DFT results

MgV2TaO6 (space group R3)
functional: CHGNet 0.3.0 (machine-learned potential)
shear modulus (Hill average): 33.89 GPa
Young's modulus (Hill average): 92.20 GPa
elastic constant C11: 164.8 GPa
elastic constant C12: 92.37 GPa
elastic constant C13: 83.03 GPa
elastic constant C33: 146.3 GPa

ZnScBi (space group No. 129)
functional: MACE-MPA-0 (machine-learned potential)
remark: doubtful: it relaxed to a cell whose proportions differ from the given one's by over 8%
shear modulus (Hill average): 24.94 GPa
Young's modulus (Hill average): 59.28 GPa
elastic constant C11: 63.04 GPa
elastic constant C12: 16.82 GPa
elastic constant C13: 15.26 GPa
elastic constant C33: 64.55 GPa

VNO<sub>2</sub>F<sub>6</sub> (space group No. 12)
functional: SevenNet-l3i5+D3(BJ) (machine-learned potential)
remark: doubtful: it relaxed to a cell whose proportions differ from the given one's by over 8%
shear modulus (Hill average): 6.66 GPa
Young's modulus (Hill average): 16.97 GPa
Poisson's ratio (Hill average): 0.273

Cs2LiCoF6 (space group P-3m1)
functional: SevenNet-l3i5 (machine-learned potential)
shear modulus (Hill average): 8.83 GPa
Young's modulus (Hill average): 23.54 GPa
elastic constant C11: 38.63 GPa
elastic constant C12: 17.03 GPa
elastic constant C13: 7.69 GPa
elastic constant C33: 71.24 GPa

K<sub>2</sub>CaSnO<sub>4</sub> (space group No. 10)
functional: SevenNet-l3i5 (machine-learned potential)
shear modulus (Hill average): 43.99 GPa
Young's modulus (Hill average): 110.4 GPa
Poisson's ratio (Hill average): 0.255
longitudinal speed of sound in a polycrystal: 5.754 km/s
transverse speed of sound in a polycrystal: 3.301 km/s
elastic Debye temperature: 438.1 K

FePd<sub>6</sub>Ru (space group No. 123)
functional: MACE-MPA-0 (machine-learned potential)
shear modulus (Hill average): 79.40 GPa
Young's modulus (Hill average): 207.5 GPa
elastic constant C11: 239.2 GPa
elastic constant C12: 152.4 GPa
elastic constant C13: 145.8 GPa
elastic constant C33: 246.2 GPa

PtN<sub>2</sub>O<sub>2</sub> (space group No. 166)
functional: MACE-MPA-0+D3(BJ) (machine-learned potential)
remark: doubtful: it relaxed to a cell whose proportions differ from the given one's by over 8%
shear modulus (Hill average): 28.65 GPa
Young's modulus (Hill average): 72.57 GPa
elastic constant C11: 193.9 GPa
elastic constant C12: 65.00 GPa
elastic constant C13: 2.07 GPa
elastic constant C33: 54.33 GPa

SiSb<sub>4</sub>Se<sub>7</sub> (space group No. 164)
functional: r²SCAN+rVV10
shear modulus (Hill average): 24.80 GPa
Young's modulus (Hill average): 61.15 GPa
elastic constant C11: 96.90 GPa
elastic constant C12: 25.31 GPa
elastic constant C13: 20.83 GPa

PtPd2Au (space group P4/mmm)
functional: EAM (force field)
shear modulus (Hill average): 47.97 GPa
Young's modulus (Hill average): 133.5 GPa
elastic constant C11: 308.3 GPa
elastic constant C12: 149.5 GPa
elastic constant C13: 180.4 GPa
elastic constant C33: 225.6 GPa

TaMoAsSb (space group No. 44)
functional: PET-OMAD-S (machine-learned potential)
shear modulus (Hill average): 66.54 GPa
Young's modulus (Hill average): 176.0 GPa
Poisson's ratio (Hill average): 0.322
longitudinal speed of sound in a polycrystal: 4.864 km/s
transverse speed of sound in a polycrystal: 2.490 km/s
elastic Debye temperature: 315.0 K

Fe<sub>2</sub>RhMn<sub>3</sub>Ni<sub>2</sub> (space group No. 160)
functional: PET-OMat-S (machine-learned potential)
shear modulus (Hill average): 87.34 GPa
Young's modulus (Hill average): 209.7 GPa
elastic constant C11: 255.7 GPa
elastic constant C12: 48.09 GPa
elastic constant C13: 32.05 GPa
elastic constant C33: 316.6 GPa

Sc<sub>2</sub>FeCo<sub>3</sub> (space group No. 166)
functional: SevenNet-l3i5 (machine-learned potential)
shear modulus (Hill average): 33.13 GPa
Young's modulus (Hill average): 90.06 GPa
elastic constant C11: 163.3 GPa
elastic constant C12: 87.62 GPa
elastic constant C13: 70.59 GPa
elastic constant C33: 175.8 GPa

orthorhombic perovskite magnesium metagermanate
functional: rigid-ion Morse (force field)
shear modulus (Hill average): 125.9 GPa
Young's modulus (Hill average): 317.1 GPa
Poisson's ratio (Hill average): 0.259
longitudinal speed of sound in a polycrystal: 8.693 km/s
transverse speed of sound in a polycrystal: 4.957 km/s
elastic Debye temperature: 777.4 K
experiment: MgGeO3 (ilmenite structure, R-3): longitudinal speed of sound 7.97 km/s (polycrystal), transverse speed of sound 4.21 km/s (polycrystal)

SrIr4P3 (space group P4/mmm)
functional: PET-OMat-S (machine-learned potential)
shear modulus (Hill average): 41.80 GPa
Young's modulus (Hill average): 112.4 GPa
elastic constant C11: 262.5 GPa
elastic constant C12: 154.4 GPa
elastic constant C13: 65.63 GPa
elastic constant C33: 121.1 GPa

BaTa4S6 (space group P4/mmm)
functional: SevenNet-0 (machine-learned potential)
shear modulus (Hill average): 39.58 GPa
Young's modulus (Hill average): 104.7 GPa
elastic constant C11: 215.1 GPa
elastic constant C12: 53.67 GPa
elastic constant C13: 65.52 GPa
elastic constant C33: 116.9 GPa

Ti<sub>4</sub>NbC<sub>3</sub>N<sub>2</sub> (space group No. 166)
functional: SevenNet-0 (machine-learned potential)
shear modulus (Hill average): 139.1 GPa
Young's modulus (Hill average): 357.2 GPa
elastic constant C11: 454.1 GPa
elastic constant C12: 182.8 GPa
elastic constant C13: 196.6 GPa
elastic constant C33: 421.8 GPa